Formula & Symmetry & System & Functional & Remark & Result \\
\hline
LaPd$_2$Ge$_2$ & I4/mmm, #139 & - & r²SCAN & - & bulk modulus 114 GPa \\
KNa$_3$Al$_4$Se$_6$ (10$\bar{1}$) surface & C2/m, #12 & - & r²SCAN+rVV10 & - & surface energy 0.5 J/m2 \\
NdCuS$_2$ (102) surface & P2$_1$/c, #14 & - & r²SCAN+rVV10 & about 0.8 eV more on a face of like energy; 4f levels left out & semilocal electron affinity 3.35 eV; semilocal ionisation energy 4.70 eV \\
BaWN3 & P21/c & - & DD-r²SCANH with spin-orbit coupling & - & calculated band gap 2.5 eV \\
Hf$_3$P & P4$_2$/n, #86 & without spin polarization & r²SCAN & - & volume 19 Å³/atom \\
Hg$_3$ZnTe$_4$ & I$\bar{4}$2m, #121 & - & r²SCAN & - & volume 34 Å³/atom \\
In7IrSe20 & P1 & (010) surface & r²SCAN+rVV10 & - & surface energy 0.2 J/m2 \\
LiCr(CO$_3$)$_2$ & R$\bar{3}$, #148 & - & r²SCAN+U & - & shear modulus 55 GPa; Young's modulus 135 GPa \\
calcite-type AlBO$_3$ & R$\bar{3}$c, #167 & - & G0W0 from r²SCAN & - & calculated excess of the least direct gap over the band gap by G0W0, before the exciton 0.13 eV \\
Cu$_2$ZnSiTeS$_3$ (101) surface & P1, #1 & - & r²SCAN+rVV10 & - & surface energy 0.6 J/m2 \\
MnFe$_5$Al$_6$ & Cmmm, #65 & - & r²SCAN & - & net moment 0.0 μB/atom \\
Sc$_6$S$_5$ & R$\bar{3}$m, #166 & - & r²SCAN & - & bulk modulus 95 GPa \\
Ga2SeS5 & P1 & (01-1) surface & r²SCAN+rVV10 & perhaps lowered by a distortion & surface energy 0.4 J/m2 \\
CaGaP (001) surface & Pnma, #62 & - & r²SCAN+rVV10 & - & surface energy 0.9 J/m2 \\
Y$_8$Si$_{11}$ & Imm2, #44 & H interstitial defect (H$_{\mathrm{i}}$) & r²SCAN & - & binding energy of one added H atom 0.54 eV; volume that one added H atom takes up 0.1 Å³; change of the cell's net moment with one H atom added 0.00 μB \\
Mo$_4$(P$_4$O$_{13}$)(PO$_4$)(P$_2$O$_7$) & P$\bar{1}$, #2 & - & r²SCAN+U & - & largest atomic moment 1.71 μB; magnetisation 0.00 T; lead of parallel spins over the best other order -19 meV per magnetic atom \\